Calculated properties

At the MACE-MPA-0 (machine-learned potential) level, a neutral S vacancy (site 1 of 3) in ZrSSe (P3m1) (36-atom cell, from the pure elements) (remark: doubtful: it includes the strain energy of another functional's geometry) shows a defect formation energy of 2.72 eV.